Q: What does r2SCAN+rVV10 give for the reaction Hf-N + HCl → Hf-Cl + H-N of one molecule with one Hf-N bond in vitreous Hf2Si2O5N2 (at one 2.17 Å bond picked as typical, with the attacked Hf bonded to 3 N and 5 O, and the leaving N to 1 Si and 3 Hf at angles of 90°, 109° and 125° to the bond, in the product) (remark: a learned potential made the glass; other bonds change too; the molecule falls apart with no barrier; the attacked bond doesn't fully break)?
A: The distance from the attacked Hf to the leaving N is 2.50 Å, the distance from the attacked Hf to the molecule's Cl is 2.70 Å, the distance from the molecule's Cl to the transferred H is 1.78 Å and the distance from the leaving N to the transferred H is 1.04 Å.